Calculated properties

[PBEsol ΔSCF on r2SCAN+rVV10 geometries] β-Si3N4(0001) with 6.0 NH2 and 6.0 NH per nm², Si atom (in C6H18N3Si; bonded to 3 N, and to N of the surface) of the adsorbed product of the step N-H* + SiH(NMe2)3 → N-Si(NMe2)3* + H2, coverage 0.67 per nm² (remark: its lab check passed, but had no case like this; the product may have lower forms): Si 2p3/2 binding energy (referenced to the vacuum level of the adsorbate-free surface, calibrated to one measured line) = 105.11 eV, Si 2p3/2 binding energy shift relative to the substrate peak = 0.56 eV